Calculated properties

atomic H on acac-precovered Rh(211) (1.7 acac/nm²), 1.78 nm² cell, acac: acetylacetonate by RPBE//rev-vdW-DF2 (remark: the same calculation in rev-vdW-DF2 missed its lab check on clean surfaces; the clean surface's cell may differ in width) => change in adsorption energy from the clean surface (positive if weaker) 0.00 eV
non-crystalline In-Zn oxide of metal composition In:Zn = 2:1, O atom (neighbours Zn at 1.92 Å (which has 3 O), Zn at 1.98 Å (4 O), In at 2.11 Å (5 O), In at 2.57 Å (5 O); 2.47 Å from the defect) at interstitial H (charge -1; as H on metal; nearest metals In at 1.7 Å, Zn at 1.8 Å, In at 2.1 Å, In at 3.3 Å and In at 3.4 Å) by r²SCAN ΔSCF (remark: not checked against measurements; a learned potential made the glass; usually not the lowest form at this charge; without the cell's charged background, about 0.2 eV higher per unit of positive charge) => core-level O 1s binding-energy shift (relative to its element's mean in the defect-free film) -0.20 eV
interstitial O near the a-HfO₂/a-In₂O₃ interface, d = 2.3 Å from interface 2 into a-In₂O₃, first shell: 1 In / 1 O (charge +2), 3 In (charge -2) by HSE06 (remark: one site in one model; the glass itself may hold the carrier; not converged with the cell's size; this method missed its lab check) => transition level above valence band of amorphous HfO2 (+1/0) 1.44 eV, transition level below conduction band of amorphous HfO2 (+1/0) 4.11 eV
La-substituted, O-deficient nonpolar orthorhombic HfO₂ (Pbcn), with La on 6.25% of the cation sites, compensating vacancies on 1.56% and uncompensated vacancies on 1.56% of the O sites, relaxed lattice parameters and positions (zero stress), one Hf₃₀La₂O₆₂ SQS, no configurational averaging by r²SCAN+rVV10 (remark: not checked against measurements) => energy relative to the polar Pca21 phase 78.6 meV per formula unit
wurtzite gallium(III) nitride, Sc_Ga–Be_Ga pair, spin-polarized, total moment 1 μB at charge state 0 and 0 μB at charge state -1 by DD-r²SCAN (remark: such barriers missed their lab check, and real ones can be far lower) => classical capture barrier from the configuration-coordinate curves (electron capture at charge 0) 1.68 eV
cubic indium(III) phosphide (F4̄3m), Ga_P center, charge +3, spin 1/2, about Cs symmetry, nucleus: P with 4 In at 2.54 to 2.56 Å, 7.23 Å from the atom with the most spin, mean of 2 alike by HSE06 (remark: this charge is never the stable one) => net spin on the atom (in its Voronoi cell) 0.017 electrons, net s spin on the atom (in its PAW sphere) 0.001 electrons, net p spin on the atom (in its PAW sphere) 0.009 electrons
added Sb atom in a-W₃₉Si₂₃N₃₈, geometry-optimized from the largest cavities, site average by r²SCAN (remark: not checked against measurements; a learned potential made the glass; the glass settled further at some sites) => solution energy (against bulk Sb) 1.50 eV
Ge-H bond cleavage of cluster Ge(SiH₃)₃-H (SiGe model) by OH⁻(aq) with N(CH₃)₄⁺(aq), adduct-free direct pathway, 1 M etchant as a preformed complex, 3 added explicit waters by r²SCAN-D4/SMD//B3LYP-D4 (remark: this method missed its lab check; in ωB97M-V/SMD it lies below a neighboring minimum, so is no barrier from that side) => Gibbs energy of the second transition state relative to the separated reactants (H transfer, 25 °C) 103.2 kJ/mol
pristine (100) face of TiC, ordered monolayer of the phosphonic acid C8H19O3P (R-PO(OH)2 → RPO3H* + ½ H2, R = octyl), molecules packed at 4.29 per nm², 2 to a cell by BEEF-vdW on rev-vdW-DF2 geometries (remark: not checked against measurements) => reaction energy per molecule (from the uncoated surface and the gas, negative if favourable) -1.74 eV, work function of the uncoated surface 4.65 eV
superlattice built from repeated rutile TiO₂/SnO₂ (101) bilayers, alternating 1 and 3 cation planes, zero stress, space group Pc, ideal rutile axes by PBEsol (remark: not checked against measurements) => lattice constant a 4.724 Å, lattice constant b 4.732 Å, lattice constant c 3.153 Å, volume per formula unit 35.24 Å³, largest deviation of a cell angle from 90° 0.1 degrees
polar orthorhombic (Pca21) ZrO₂ with Zn on 6.25% of the cation sites and W on 6.25% of the cation sites, relaxed lattice parameters and positions (zero stress), one Zr₂₈Zn₂W₂O₆₄ SQS, no configurational averaging by r²SCAN+rVV10 (remark: not checked against measurements) => Hill bulk modulus 190 GPa, Hill shear modulus 97 GPa
Zn diffusion along the coincidence interface of Cu(001) with TiN(001), surface cell ratio 13:9, misorientation 33.7°, ε1 = 1.5% and ε2 = 1.5% in TiN by PBEsol (remark: the same calculation in r2SCAN missed its lab check; an idealized interface) => energy of the substitutional Zn above the most stable state of Zn there 0.00 eV, energy of the pair of substitutional Zn and a vacancy on Cu sites above the most stable state of Zn there 0.24 eV, energy of the Zn interstitial or interstitialcy above the most stable state of Zn there 0.43 eV
cubic beryllium selenide (F4̄3m), [100] tensile deformation with full transverse and shear relaxation by r²SCAN => transverse strain (perpendicular to the load and to [010], at 1% tensile strain) -0.3 %, transverse strain (perpendicular to the load and to [010], at 2.5% tensile strain) -0.7 %, transverse strain (perpendicular to the load and to [010], at 5% tensile strain) -1.3 %, transverse strain (perpendicular to the load and to [010], at 7.5% tensile strain) -1.8 %, transverse strain (perpendicular to the load and to [010], at 10% tensile strain) -2.2 %, transverse strain (perpendicular to the load and to [010], at 12.5% tensile strain) -2.6 %
SrO-terminated tetragonal SrTiO₃(001), initially clean, with 2.5 HF nm⁻² adsorbed, surface area of 1.21 nm² per cell by r²SCAN+rVV10 (remark: from a provisional projection) => mean F-Sr ICOHP (added F bonded to 2 Sr) -0.97 eV, mean F-Sr bond order ICOBI (added F bonded to 2 Sr) 0.11
initially bare TiN(100), then modified (added F: 11.2 per nm²), recoil ejection of TiF from the surface, kick along the outward normal to the group TiF as a whole, which has 5 Ti-N bonds to the surface and whose Ti lies 1.76 Å below the highest atom, 0.71 nm² cell at 0 K by r²SCAN molecular dynamics (remark: not checked against measurements) => outward kinetic energy left to the TiF once it has escaped (estimated after a recoil of 9.868 eV) 0.32 eV, outward kinetic energy left to the TiF once it has escaped (estimated after a recoil of 11.96 eV) 2.74 eV
C_O + H near the interface of amorphous SiO₂ on amorphous InGaZnO₄, at a depth of 6.7 Å in amorphous InGaZnO₄ from interface 2 by HSE06 (remark: one site in one model; the passivant doesn't stay bonded at the defect; its depth differs with its charge) => net spin moment (charge state +7) 0.00 μB
the gas-phase insertion SiBr4 + SiF2 → SiBr3SiBrF2 by CCSD(T)//ωB97X-D3(BJ) => reaction enthalpy at 298 K -139.0 kJ/mol
antipolar orthorhombic ZrO₂ (Pbca) with 3.12% N substitution on the anion sublattice and 1.56% compensating vacancies on the O sublattice, Zr₃₂O₆₁N₂ cell, energetically most favorable orientation of this phase when held to the polar phase's (111) plane at -2% equibiaxial strain by LDA (remark: not checked against measurements) => energy relative to the polar Pca21 film -11.5 meV per formula unit
non-crystalline In-Ga oxide of metal composition In:Ga = 2:1, O atom (neighbours Ga at 1.89 Å (which has 5 O), In at 2.18 Å (6 O), In at 2.24 Å (5 O), In at 2.26 Å (6 O); 3.58 Å from the defect) at an O vacancy holding one H (charge 0; as H on metal; the missing O was bonded to 2 In and 2 Ga; nearest metals In at 1.8 Å, Ga at 2.1 Å, In at 2.5 Å, Ga at 2.9 Å and In at 3.0 Å) by LAK on r²SCAN geometries (remark: not checked against measurements; a learned potential made the glass; it may ionize in a larger cell; this form is never the stable one in HSE06) => isotropic ¹⁷O hyperfine coupling -49.6 MHz, principal ¹⁷O hyperfine value (smallest in size) -40.4 MHz, principal ¹⁷O hyperfine value (middle in size) -40.5 MHz, principal ¹⁷O hyperfine value (largest in size) -67.9 MHz
N on O's site near the interface of amorphous Al2O3 on amorphous InGaZnO4, 5.2 Å into the amorphous Al2O3 from interface 2, at a site bonded to 3 Al by HSE06 (remark: one site in one model; this method missed its lab check) => isotropic N-14 hyperfine coupling of the atom with the most spin (charge state +4) 47.7 MHz
added Si atom in a-Ni₅₅W₄₅, geometry-optimized from the largest cavities, site average by PBEsol on r²SCAN geometries (remark: the same calculation in r2SCAN missed its lab check; a learned potential made the glass; single hops understate the barrier to diffusion) => barrier of the easiest single hop 1.55 eV
tetragonal P4mm PbZr₀.₅Ti₀.₅O₃(001) slab between two Co-terminated CoAl(001) contacts held at the same potential, 17 cation planes thick, ending in (Zr,Ti)O2, ordered alloy, CsCl-type CoAl strained to fit the film, abrupt single-domain model by spin-polarized r²SCAN+rVV10 on geometries relaxed without spin (remark: the same calculation in HSE06 missed its lab check; sensitive to spin; a band edge is near the Fermi level in r2SCAN+rVV10, so carriers may spill into the film) => electron barrier (interface that the polarization points away from) 0.97 eV, electron barrier (interface that the polarization points toward) 0.11 eV, hole barrier (interface that the polarization points away from) 1.85 eV, hole barrier (interface that the polarization points toward) 2.71 eV
silicon (110) surface with one Si–H bond per top-layer atom, reaction Si-H* + Si2Cl6 → Si-Si(SiCl3)Cl2* + HCl (ligand exchange on a hydrogen-ended surface; SiCl3 = trichlorosilyl), in-plane supercell area of 1.25 nm² by HSE06-D3(BJ)//r²SCAN+rVV10 with a ωB97M-V cluster correction (remark: not checked against measurements) => activation barrier (from the adsorbed state) 2.83 eV, transition-state energy (relative to the separated reactants) 2.31 eV, reverse barrier (from the adsorbed products) 1.89 eV, overall barrier (largest rise from any state to a later one, desorption included) 2.83 eV
low-density non-crystalline InGaZnO₄ (mass density 4.75 g/cm³), In atom (neighbours O at 2.13, 2.15, 2.15, 2.24, 2.29 and 2.50 Å; nearest metal Ga at 3.09 Å; 2.07 Å from the defect) at an O vacancy (charge +1; the missing O was bonded to 1 In, 1 Ga and 2 Zn; nearest metals Ga at 2.0 Å, In at 2.1 Å, Zn at 2.7 Å, Zn at 2.8 Å and In at 3.3 Å) by HSE06 on r²SCAN geometries (remark: not checked against measurements; a learned potential made the glass; this method's Ga and In couplings were 30 to 70% too small in two measured radicals; the isotropic part lacks core polarization; this form is never the stable one in HSE06) => isotropic ¹¹⁵In hyperfine coupling 112 MHz, principal ¹¹⁵In hyperfine value (smallest in size) 111 MHz, principal ¹¹⁵In hyperfine value (middle in size) 112 MHz, principal ¹¹⁵In hyperfine value (largest in size) 115 MHz